Computed values

r²SCAN gives B on Si's site next to a vacancy of C in 4H-SiC [P63mc] (4H polytype, charge 0, Cs symmetry, atom: the defect's B, with 3 C as neighbours) an Einstein frequency along the stiffest axis (all other atoms fixed) of 753 cm⁻¹, a ν̃_E (intermediate-stiffness axis, all other atoms fixed) of 739 cm⁻¹ and a lowest principal Einstein frequency of the atom with the rest of the lattice held fixed of 603 cm⁻¹.